Simulation summary

[DFT-r2SCAN] monoclinic ThCN (C2/m): mass density = 8.42 g/cc, cohesive energy = 7.26 eV per atom
[r²SCAN+rVV10] orthorhombic LiZnBe2AlS5 (Cmc2_1): mass density = 2.67 g/cc, E_hull (compound itself excluded from the hull) = 40 meV atom⁻¹, cohesive energy = 4.26 eV per atom
[r²SCAN+rVV10] rhombohedral Ta2BS2 (R-3m): mass density = 8.88 g/cc, E_hull (compound itself excluded from the hull) = 59 meV atom⁻¹, cohesive energy = 6.90 eV per atom, total DOS at the Fermi energy = 0.26 per eV per atom
[DFT-r2SCAN] monoclinic InAs3O6 (P2_1): mass density = 4.04 g/cc, E_hull (compound itself excluded from the hull) = 86 meV atom⁻¹, cohesive energy = 4.13 eV per atom
[r²SCAN+rVV10] rhombohedral RbLaSe2 (R-3m): mass density = 4.72 g/cc, E_hull (compound itself excluded from the hull) = -141 meV atom⁻¹, cohesive energy = 4.70 eV per atom
[DFT-r2SCAN] tetragonal Ti4TaN4 (I4/m): mass density = 7.44 g/cc, E_hull (compound itself excluded from the hull) = 41 meV atom⁻¹, cohesive energy = 6.78 eV per atom, total DOS at the Fermi energy = 0.40 per eV per atom
[DFT-r2SCAN] Sc2SiTe (Cmcm): mass density = 4.61 g/cc, E_hull (compound itself excluded from the hull) = 27 meV atom⁻¹, cohesive energy = 4.84 eV per atom, total DOS at the Fermi energy = 0.46 per eV per atom
[r²SCAN+U] triclinic Cs3GaNb4W4O24 (P1): mass density = 5.73 g/cc, E_hull (compound itself excluded from the hull) = 40 meV atom⁻¹
[DFT-r2SCAN] triclinic Ag16Cu7Rh(PO4)8 (P1): mass density = 6.14 g/cc, E_hull (compound itself excluded from the hull) = 97 meV atom⁻¹, cohesive energy = 4.29 eV per atom
[DFT-r2SCAN] tetragonal Ti2CuHg (P4/nmm): mass density = 9.06 g/cc, E_hull (compound itself excluded from the hull) = 31 meV atom⁻¹, cohesive energy = 3.53 eV per atom, total DOS at the Fermi energy = 0.43 per eV per atom
[r²SCAN+rVV10] tetragonal SrCa3Se2S2 (I4/mmm): mass density = 3.50 g/cc, E_hull (compound itself excluded from the hull) = 34 meV atom⁻¹, cohesive energy = 4.91 eV per atom
[DFT-r2SCAN] monoclinic Nd2Sc2SnSiO (C2/m): mass density = 5.82 g/cc, E_hull (compound itself excluded from the hull) = 2 meV atom⁻¹, total DOS at the Fermi energy = 0.40 per eV per atom
[DFT-r2SCAN] ZnAl2As2Te (Cmc21): mass density = 4.45 g/cc, E_hull (compound itself excluded from the hull) = 42 meV atom⁻¹, cohesive energy = 3.34 eV per atom
[DFT-r2SCAN] triclinic Cu16Se3S5 (P1): mass density = 6.22 g/cc, E_hull (compound itself excluded from the hull) = 36 meV atom⁻¹, cohesive energy = 3.69 eV per atom
[DFT-r2SCAN] Ti8Mo3N12 (C2/m): mass density = 6.15 g/cc, E_hull (compound itself excluded from the hull) = 58 meV atom⁻¹, cohesive energy = 6.34 eV per atom, total DOS at the Fermi energy = 0.35 per eV per atom
[DFT-r2SCAN] HfTa2O7 (Pnma): mass density = 8.83 g/cc, E_hull (compound itself excluded from the hull) = 16 meV atom⁻¹, cohesive energy = 7.50 eV per atom
[DFT-r2SCAN] trigonal Sr3Ga3Ge2SbO14 (P321): mass density = 5.13 g/cc, E_hull (compound itself excluded from the hull) = -43 meV atom⁻¹, cohesive energy = 5.16 eV per atom
[r²SCAN+rVV10] GdBi30CrSe40S8 (P1): mass density = 6.95 g/cc, E_hull (compound itself excluded from the hull) = 104 meV atom⁻¹, cohesive energy = 3.13 eV per atom
[DFT-r2SCAN] LaTi26Tc27 (Pm-3m): mass density = 8.29 g/cc, E_hull (compound itself excluded from the hull) = 35 meV atom⁻¹, cohesive energy = 5.94 eV per atom, total DOS at the Fermi energy = 0.78 per eV per atom
[DFT-r2SCAN] orthorhombic CaNd2Os3Si9 (Fmm2): mass density = 7.17 g/cc, E_hull (compound itself excluded from the hull) = 47 meV atom⁻¹, total DOS at the Fermi energy = 0.37 per eV per atom
[DFT-r2SCAN] rhombohedral Ge2TeSe (R3m): mass density = 5.33 g/cc, E_hull (compound itself excluded from the hull) = 16 meV atom⁻¹, cohesive energy = 3.27 eV per atom
[r²SCAN+rVV10] monoclinic K3Al5Te8 (C2): mass density = 4.23 g/cc, cohesive energy = 3.35 eV per atom
[DFT-r2SCAN] orthorhombic LaFeSi2 (Cmcm): mass density = 5.60 g/cc, E_hull (compound itself excluded from the hull) = 3 meV atom⁻¹, cohesive energy = 5.06 eV per atom, total DOS at the Fermi energy = 0.39 per eV per atom
[r²SCAN+rVV10] MgRu3Si4 (P-1): mass density = 6.57 g/cc, E_hull (compound itself excluded from the hull) = -35 meV atom⁻¹, cohesive energy = 5.76 eV per atom
[DFT-r2SCAN] olivine dimagnesium silicate: mass density = 3.23 g/cc, E_hull (compound itself excluded from the hull) = -28 meV atom⁻¹, cohesive energy = 5.86 eV per atom; vs experiment: density = 3.222 g/cm³ (forsterite, 298 K, specific gravity)
[DFT-r2SCAN] orthorhombic NbAs (niobium monoarsenide) (Pmmn): mass density = 7.99 g/cc, E_hull (compound itself excluded from the hull) = 40 meV atom⁻¹, cohesive energy = 5.40 eV per atom, total DOS at the Fermi energy = 0.31 per eV per atom; vs experiment: NbAs (tetragonal, I41md): density = 7.93 g/cm³
[r²SCAN+rVV10] cubic Hg2Ta2O7 (Fd-3m): mass density = 10.17 g/cc, E_hull (compound itself excluded from the hull) = -27 meV atom⁻¹, cohesive energy = 5.63 eV per atom
[DFT-r2SCAN] orthorhombic Ca2TiO4 (Pbam): mass density = 3.77 g/cc, E_hull (compound itself excluded from the hull) = 43 meV atom⁻¹, cohesive energy = 6.23 eV per atom
[r²SCAN+rVV10] hexagonal TaSe2 (tantalum(IV) selenide) (P-6m2): mass density = 8.42 g/cc, E_hull (compound itself excluded from the hull) = -68 meV atom⁻¹, total DOS at the Fermi energy = 0.45 per eV per atom; vs experiment: density = 8.665 g/cm³ (4Ha)
[DFT-r2SCAN] orthorhombic MgHgAs4 (F222): mass density = 5.79 g/cc, E_hull (compound itself excluded from the hull) = 71 meV atom⁻¹, cohesive energy = 2.46 eV per atom
[r²SCAN+rVV10] orthorhombic TaMoFeCoSi2 (Pmn2_1): mass density = 9.75 g/cc, E_hull (compound itself excluded from the hull) = 39 meV atom⁻¹, cohesive energy = 6.13 eV per atom, total DOS at the Fermi energy = 0.32 per eV per atom
[r²SCAN+rVV10] tetragonal SrTh13RuS13 (P4/mmm): mass density = 9.15 g/cc, E_hull (compound itself excluded from the hull) = 26 meV atom⁻¹, cohesive energy = 6.65 eV per atom, total DOS at the Fermi energy = 0.63 per eV per atom